First-principles data

| formula | case | functional | remark | static electronic polarizability (α$_{xx}$ + α$_{yy}$ + α$_{zz}$)/3 [Å3] |
|---|---|---|---|---|
| gaseous RuF3(NH2) | name: amidotrifluororuthenium | ωB97M-V without VV10//ωB97X-D3(BJ) | not checked against measurements; a ground state's spin is unsure | 8.26 |